Computed values

Cd2FeClBr5 (space group P3m1), -1.5% biaxial strain in the (0001) plane by rVV10 → volume 26.8 Å³ per atom